{"formula": "VReB4", "sg": "P-6m2, #187", "case": "Va_Re^×, 24-atom cell", "xc": "GGA-PBEsol", "mean outward shift of the defect site's first shell of neighbours [Å]": 0.020, "largest shift of a host atom [Å]": 0.033}
{"formula": "YPt2Si2", "sg": "P4/nmm", "case": "(100) surface, 8.4 Å film", "xc": "GGA-PBE", "work function [eV]": 4.3}